Calculated properties

Calculations on Mg/Nb co-substituted Pca2₁ Hf0.5Zr0.5O2 (Mg on 6.25% of cation sites, Nb on 12.5% of cation sites) (0 GPa, Hf13Zr13Nb4Mg2O64 quasirandom supercell, single configuration, single domain, 1-axis on the long axis, 3-axis on the polarization vector as defined from cubic fluorite) with PBEsol (remark: not checked against measurements) yield a C44 of 79 GPa, a C55 of 79 GPa and a C66 of 116 GPa.
Calculations on Y/V co-substituted Pca2₁ HfO2 (Y on 9.38% of cation sites, V on 9.38% of cation sites) (0 GPa, Hf26Y3V3O64 quasirandom supercell, single configuration, single domain, 1-axis on the long axis, 3-axis on the polarization vector as defined from cubic fluorite) with LDA (remark: not checked against measurements) yield a C44 of 73 GPa, a C55 of 45 GPa and a C66 of 91 GPa.
Calculations on polar orthorhombic Hf0.75Zr0.25O2 (space group 29) with cation-site Ba at 6.25% and compensating O vacancies on 3.12% of the O sublattice (0 GPa, Hf23Zr7Ba2O62 quasirandom supercell, single configuration, single domain, 1-axis on the long axis, 3-axis on the polarization vector as defined from cubic fluorite) with LDA (remark: not checked against measurements) yield a C44 of 89 GPa, a C55 of 86 GPa and a C66 of 111 GPa.
With LDA, we obtain for polar orthorhombic HfO2 (space group 29) with cation-site Lu at 6.25% and compensating O vacancies on 1.56% of the O sublattice (biaxially strained (0%) (111) film, one Hf30Lu2O63 special quasi-random supercell, monodomain state, direction 1 the long axis and direction 3 the polar axis, with P measured from fluorite) (remark: not checked against measurements) a C44 of 90 GPa, a C55 of 91 GPa and a C66 of 129 GPa.
Calculations on polar orthorhombic (Pca21) HfO2 with Pr on 18.8% of the cation sites and compensating vacancies on 4.69% of the O sites (stress-free, one quasi-random Hf26Pr6O61 cell, single domain, axis 1 the long one and 3 along the polarization as counted from fluorite) with r2SCAN+rVV10 (remark: not checked against measurements; the polar phase is strongly distorted) yield a C44 of 78 GPa, a C55 of 71 GPa and a C66 of 91 GPa.
With PBEsol, we obtain for polar orthorhombic (Pca21) HfO2 with Tm on 6.25% of the cation sites and compensating vacancies on 1.56% of the O sites (stress-free, one quasi-random Hf30Tm2O63 cell, single domain, axis 1 the long one and 3 along the polarization as counted from fluorite) (remark: not checked against measurements) a C44 of 85 GPa, a C55 of 82 GPa and a C66 of 119 GPa.
Calculations on ZrO2 (polar orthorhombic, No. 29) doped with Al on 3.12% of cation sites and H on 1.56% of anion sites (0 GPa, Zr31AlO63H quasirandom supercell, single configuration, single domain, 1-axis on the long axis, 3-axis on the polarization vector as defined from cubic fluorite) with HSE06 (remark: not checked against measurements) yield a C44 of 88 GPa, a C55 of 75 GPa and a C66 of 116 GPa.
Calculations on polar orthorhombic ZrO2 (space group 29) with cation-site Tb at 12.5% and compensating O vacancies on 3.12% of the O sublattice (0 GPa, Zr28Tb4O62 quasirandom supercell, single configuration, single domain, 1-axis on the long axis, 3-axis on the polarization vector as defined from cubic fluorite) with r2SCAN+rVV10 (remark: not checked against measurements; a more distorted form of the stress-free polar phase is lower) yield a C44 of 70 GPa, a C55 of 67 GPa and a C66 of 98 GPa.
With r2SCAN+rVV10, we obtain for Zn/W co-substituted Pca2₁ Hf0.5Zr0.5O2 (Zn on 6.25% of cation sites, W on 6.25% of cation sites) (0 GPa, Hf14Zr14Zn2W2O64 quasirandom supercell, single configuration, single domain, 1-axis on the long axis, 3-axis on the polarization vector as defined from cubic fluorite) (remark: not checked against measurements) a C44 of 84 GPa, a C55 of 83 GPa and a C66 of 111 GPa.
Calculations on Hf0.5Zr0.5O2:S in the polar Pca21 orthorhombic phase, 1.56% anion-site substitution (0 GPa, Hf16Zr16O63S quasirandom supercell, single configuration, single domain, 1-axis on the long axis, 3-axis on the polarization vector as defined from cubic fluorite) with PBEsol (remark: not checked against measurements) yield a C44 of 83 GPa, a C55 of 88 GPa and a C66 of 123 GPa.
With r2SCAN+rVV10, we obtain for La/P co-substituted Pca2₁ HfO2 (La on 3.12% of cation sites, P on 3.12% of cation sites) (0 GPa, Hf30LaPO64 quasirandom supercell, single configuration, single domain, 1-axis on the long axis, 3-axis on the polarization vector as defined from cubic fluorite) (remark: not checked against measurements) a C44 of 91 GPa, a C55 of 83 GPa and a C66 of 121 GPa.
Calculations on Ge/Sn co-substituted Pca2₁ ZrO2 (Ge on 6.25% of cation sites, Sn on 6.25% of cation sites) (0 GPa, Zr28Ge2Sn2O64 quasirandom supercell, single configuration, single domain, 1-axis on the long axis, 3-axis on the polarization vector as defined from cubic fluorite) with PBEsol (remark: not checked against measurements) yield a C44 of 74 GPa, a C55 of 44 GPa and a C66 of 93 GPa.